Formula, Space group, System, Theory, Computed band gap [eV]
In5AlAs6, P3m1, -2.25% biaxial strain in the (0001) plane, LAK, 1.01